DFT (r2SCAN) run on O vacancy near the interface of SiO2-on-Si(001) (structure model 3), 0.9 Å into the Si from interface 1, total charge 0, reaction: Si-Si + H2O → Si-OH + H-Si (remark: one path at one site in one model; the bonds that change differ from those named; the reactants have a lower arrangement; not checked against measurements) finished: energy of the initial state relative to the neutral site alone and H2O in the gas = -0.09 eV